crystal  space group  system  theory  density of states within about 0.4 eV of the Fermi level [states/eV per atom]
Zr4AlN2  Cmcm  Cl substituting for N, 1 in 8  LDA  0.458